| Crystal | Symmetry | Functional | ΔE<sub>f</sub> [eV atom⁻¹] | experiment |
|---|---|---|---|---|
| tetragonal SrIrAgGe | P4/nmm, #129 | r²SCAN | -0.47 | - |
| rhombohedral La<sub>8</sub>RhIr<sub>3</sub>Au<sub>4</sub> | R-3m, #166 | r²SCAN | -0.85 | - |
| tetragonal Mn<sub>2</sub>Pt<sub>9</sub>As | P4/mmm, #123 | r²SCAN | -0.34 | - |
| orthorhombic Ti<sub>5</sub>WMn<sub>6</sub> | Cmmm, #65 | r²SCAN | -0.10 | - |
| monoclinic Rb<sub>2</sub>SiTeSe<sub>2</sub> | C2/m, #12 | r2SCAN+rVV10 | -1.03 | - |
| beta-lead(II) phosphate | R-3m, #166 | r2SCAN+rVV10 | -2.10 | Pb3(PO4)2 (C2/c): formation enthalpy = -2594 kJ/mol (298.15 K) |
| monoclinic K<sub>3</sub>Ra<sub>2</sub>AmO<sub>6</sub> | C2/m, #12 | r²SCAN | -2.28 | - |
| monoclinic C<sub>12</sub>H<sub>12</sub>CoN<sub>10</sub>O<sub>2</sub> | P2<sub>1</sub>/c, #14 | r2SCAN+rVV10 | -0.10 | - |
| monoclinic CdNiCl<sub>5</sub> | C2/c, #15 | r2SCAN+U | -0.88 | - |
| CrVSe4 | P2/m | r2SCAN+rVV10 | -0.74 | - |
| triclinic Ag<sub>2</sub>CuHgCl<sub>6</sub> | P1, #1 | r2SCAN+rVV10 | -0.73 | - |
| tetragonal La<sub>2</sub>Ni<sub>4</sub>PdP<sub>3</sub> | P-4m2, #115 | r²SCAN | -0.91 | - |
| monoclinic Pd<sub>2</sub>VTe<sub>6</sub> | C2/m, #12 | r2SCAN+rVV10 | -0.35 | - |
| orthorhombic KAgCmTe<sub>3</sub> | Cmcm, #63 | r2SCAN+rVV10 | -1.01 | - |
| Sc5Zr5Ge6 | Amm2 | r²SCAN | -0.88 | - |
| monoclinic C<sub>7</sub>H<sub>3</sub>NO<sub>6</sub>U | P2<sub>1</sub>/c, #14 | r2SCAN+rVV10 | -1.01 | - |